According to r2SCAN, a Va_{Si} (q = 0) center (site 12 of 15) in ordered Ge0.0625Si0.9375 (space group Cm) (supercell of 48 atoms, under silicon-rich conditions) (remark: doubtful) has a formation energy of 3.03 eV.
At the rev-vdW-DF2 level, SiGe3P4Br4 (space group C2) shows a density of 3.395 g/cm³, a mean distance to the nearest neighbour of 2.268 Å, a lattice constant a of 7.953 Å, a lattice constant b of 11.63 Å, a lattice constant c of 7.491 Å and a β of the conventional cell of 103.3 °.
According to HSE06, a 2D slab of β-gallium monoselenide (space group P63/mmc) (3-layer stack) has an electron affinity of 3.71 eV. When GaSe (phase not stated) is measured, the electron affinity is 3.35 eV.
At the PBEsol level, ordered Ga0.25Al0.75N(100) surface (space group Pmn21) (6.3 Å thick film) shows an ionization potential of 5.90 eV.
At the r²SCAN+SOC level, Si5C4Ge (space group Cm) shows a density of states within about 0.4 eV of the Fermi level of 0.076 states/eV per atom.
According to HSE06, the (11-20) surface of Zn2STe (space group P3m1) (6.1 Å film) has an ionization potential of 6.16 eV.
At the r2SCAN level, In2AlAs2Sb(11-20) surface (space group P3m1) (8.6 Å thick film) shows an ionization potential of 5.09 eV.
At the SevenNet-0 (machine-learned potential) level, a Va_{C} (q = 0) center in Al2CO (aluminium monoxycarbide) (space group P-6m2) (32-atom simulation cell, with respect to the elemental phases) shows a formation energy of 2.96 eV.
At the HSE06@PBE level, Ga5Al3Se6S2 (space group P3m1) shows a computed widest gap near the Fermi level of 1.692 eV and a computed gap between filled and empty levels of 1.692 eV.
At the AM05 level, a Br_{i} (q = 0) center in SrHBr (strontium hydride bromide) (space group P4/nmm) (supercell size: 24 atoms) (remark: doubtful: a label or description may not fit the structure that was computed) shows a net spin moment of the cell of 1 μB and a largest spin moment on one atom of 0.177 μB.
At the PBE level, an Ag_{Ir} center in Al2Ir (space group P4/mmm) (1 out of 8) shows a substitution energy of 2.82 eV.
At the PBEsol level, a 2D slab of WSeTe (remark: doubtful) shows an electron affinity of 3.86 eV.
According to PET-MAD-S 1.6 (machine-learned potential), ordered In0.75Ga0.25Sb (space group P-43m) has a Poisson's ratio (Hill average) of 0.287, a Vickers hardness (empirical estimate) of 3.270 GPa, a longitudinal speed of sound in a polycrystal of 3.598 km/s, a transverse speed of sound in a polycrystal of 1.967 km/s and an elastic Debye temperature of 202.7 K.
At the GW (G₀W₀@PBE) level, CuAu-ordered InGaP2 (space group P-4m2) shows a computed band gap of 1.62 eV. Experiment gives Ga0.5In0.5P (alloy, F-43m) a band gap of 1.85 eV (direct).
At the r2SCAN level, Si2GeO6 (space group C2) shows a volume of 12.9 Å³/atom.
At the WC level, AlB2-type niobium diboride(11-20) surface (space group P6/mmm) (6.2 Å thick film) shows a work function of 4.75 eV. In experiments on NbB2 (P6/mmm), the work function is 4.03 eV (extrapolated to 0 K from linear high-temperature dependence).
According to PBE, Pb2SnS2Te(11-20) surface (space group P3m1) (8.7 Å thick film) has an ionization potential of 4.44 eV.
According to MACE-MPA-0 (machine-learned potential), a Va_{Si} (q = 0) center in ordered Ge1.5Si1.5N4 (space group R-3m) (28-atom simulation cell, with respect to the elemental phases) has a formation energy of 8.73 eV.
At the PBE level, Pb3SeTe2(11-20) surface (space group P-3m1) (9.1 Å thick film) shows a mean distance to the nearest neighbour of 2.979 Å, a distance between the film's outermost nuclei of 7.241 Å and a shortest distance between two atoms of 2.881 Å.
At the LDA level, a 2D slab of ordered InSe0.5S0.5 (space group R3m) (1-layer) shows a hole mass (harmonic mean over directions) of 3.625 m_e.
According to r2SCAN, Mo2CoS4(001) surface (space group C2/m) (16.1 Å thick film) has a work function of 5.11 eV.
According to revTPSS, thortveitite-type magnesium diarsenate(110) surface (space group C2/m) (10.2 Å thick film) (remark: doubtful: it includes the strain energy of another functional's geometry) has a surface energy of 0.48 J/m2.
According to MACE-MPA-0 (machine-learned potential), B33 ZrNi(110) surface (12.5 Å thick film) has a surface energy of 1.87 J/m2.
According to PBE, Ga5AlN6(10-10) surface (space group P31m) (4.8 Å thick film) has an electron affinity of 4.25 eV.
At the revPBE level, ordered Ga0.8Al0.2P(100) surface (space group Imm2) (7.8 Å thick film) shows an ionization potential of 5.42 eV.
According to LDA, Au3AgIn(11-20) surface (space group P3m1) (9.2 Å thick film) has a work function of 4.92 eV.
According to r2SCAN, MoSi2C3(010) surface (space group Imm2) (14.4 Å thick film) has a work function of 5.23 eV.
According to optB88-vdW, ZnSnSb2 (space group I-42d) (remark: doubtful: the k-points may have missed a band edge, or a crossing of bands) has a computed gap between filled and empty levels of 0.032 eV.
According to PET-OMAD-S (machine-learned potential), an Y_{Lu} center in fluorite-type lutetium dihydride (space group Fm-3m) (1 out of 8) has a substitution energy of -0.47 eV.
According to r2SCAN, a Va_{Mg} (q = 0) center in ordered Mg0.5Zn0.5Se (space group R-3m) (supercell size: 28 atoms) has a mean outward shift of the defect site's first shell of neighbours of 0.089 Å and a largest shift of a host atom of 0.106 Å.
According to r²SCAN+rVV10, ordered InSe0.25S0.75 (space group R3m) has a volume of 27.1 Å³/atom.
According to PBE+D3(BJ), TaMo3S8 (space group Pmm2) has a lattice constant a of 3.191 Å, a lattice constant b of 11.95 Å and a lattice constant c of 5.532 Å.